Simulation summary

bare Ru(0001), O atom (bonded to C, and to 2 Ru of the surface) of intact adsorbed butanal, coverage 0.99 per nm² | PBEsol ΔSCF on r2SCAN+rVV10 geometries (remark: not checked against measurements) | core-level O 1s binding-energy shift (relative to O bonded to C in gaseous butanal, after adding the adsorbate-free surface's work function): -2.02 eV